Calculated properties

* reaction Ru(cymene)(tmm)* → Ru(cyclo[C(CH(CH3)2)CHCHC(CH2)CHCH])(tmm)* + H* on Ru(0001) precovered with 7.5 NH per nm², 1.59 nm² cell, cymene: p-cymene, tmm: trimethylenemethane: r²SCAN+rVV10//rev-vdW-DF2 (remark: the same calculation in rev-vdW-DF2 missed its lab check on clean surfaces' barriers; the layer has a lower arrangement that the search missed; it binds differently on the clean surface) ΔEa,app (covered − clean), with gas-phase reference states 1.19 eV
* the reaction N2O* → NO* + N* on Ir(111) precovered with 3.1 acac per nm², 1.61 nm² cell, acac: acetylacetonate: RPBE//rev-vdW-DF2 (remark: the layer has a lower arrangement that the search missed; the barrier may be far too high, as the path may not begin at the reactant's lowest pose; the search may have missed a lower arrangement of the layer; the clean surface's cell may differ in width) ΔEa,app (covered − clean), with gas-phase reference states 0.77 eV
* reaction Rh(acac)(cod)* + O* → Rh(cod)* + CH3C(O)2CHC(CH3)O* on Rh(211) precovered with 7.9 O per nm², 1.78 nm² cell, acac: acetylacetonate, cod: 1,5-cyclooctadiene: rev-vdW-DF2 (remark: this method missed its lab check on clean surfaces' barriers; the layer rearranges into a higher form than its reference, and a lower one may exist; the clean surface's value is doubtful; the clean surface was searched harder than the layer; only an estimate, as no saddle converged; it binds differently on the clean surface; the clean surface's cell may differ in width) ΔEa,app (covered − clean), with gas-phase reference states 2.61 eV
* N2O* dissociation to NO* + N* on Cl/Mo(110) with 8.9 Cl atoms/nm², in-plane cell area 1.12 nm²: r²SCAN+rVV10//rev-vdW-DF2 (remark: the same calculation in rev-vdW-DF2 missed its lab check on clean surfaces' barriers; the layer rearranges into a higher form than its reference, and a lower one may exist; the clean surface's value is doubtful) ΔEa,app (covered − clean), with gas-phase reference states 1.92 eV